Computed values

PdNiIn3 in P3m1, ε_[11-20] = +1.5%, uniaxial | MACE-MPA-0 (machine-learned potential) | energy relative to the unstrained cell 1.263 meV/atom | uniaxial stress, positive in tension 1.389 GPa